4H polytype of SiC (P6₃mc) with magnesium substituted for 2.78% of its silicon atoms (1.3×10²¹ dopants per cm³), neutral dopant in a periodic supercell, quasi-cubic site with 4 C neighbors, undoped r2SCAN lattice parameters, 3m site symmetry, without SOC
functional: HSE06 on r2SCAN geometries
remark: not checked against measurements; another form is close in energy, and other methods may prefer it
magnetic moment per impurity atom: 2 μB
magnetic moment of the magnesium atom: 0.06 μB
spin magnetic moment on the atoms coordinating Mg: 0.76 μB

rutile GeO2 (P42/mnm) with Mo on 6.25% of the Ge sites (2.2×10²¹ cm⁻³), periodic array of neutral dopants, at the undoped r2SCAN lattice, no spin-orbit coupling
functional: HSE06 on r2SCAN geometries
remark: not checked against measurements
magnetic moment per impurity atom: 2 μB
magnetic moment of the molybdenum atom: 1.68 μB
spin magnetic moment on the atoms coordinating Mo: 0.04 μB

3C-SiC (F-43m) with Zn on 6.25% of the C sites (3.0×10²¹ cm⁻³), periodic array of neutral dopants, at the undoped r2SCAN lattice, no spin-orbit coupling
functional: r2SCAN meta-GGA
remark: not checked against measurements
magnetic moment per impurity atom: 2 μB
magnetic moment of the zinc atom: 0.38 μB
spin magnetic moment on the atoms coordinating Zn: 0.40 μB

Ia-3 In₂O₃ with 9.5×10²⁰ Mo atoms/cm³ occupying 3.12% of the In positions, periodically repeated neutral dopants, site with 6 O neighbors and point symmetry -3, r2SCAN lattice constants of the pristine host, no SOC
functional: LAK on r2SCAN geometries
remark: not checked against measurements; another form is close in energy, and other methods may prefer it; dopant states pin the Fermi level, so the carrier count is an estimate
magnetic moment per impurity atom: 2.93 μB
magnetic moment of the molybdenum atom: 2.44 μB
spin magnetic moment on the atoms coordinating Mo: 0.07 μB

4H-SiC (P63mc) with Mg on 6.25% of the Si sites (3.0×10²¹ cm⁻³), periodic array of neutral dopants, site beside 4 C (quasi-cubic), at the undoped r2SCAN lattice, site symmetry 3m, no spin-orbit coupling
functional: r2SCAN meta-GGA
remark: not checked against measurements; another form is close in energy, and other methods may prefer it
magnetic moment per impurity atom: 2 μB
magnetic moment of the magnesium atom: 0.08 μB
spin magnetic moment on the atoms coordinating Mg: 0.98 μB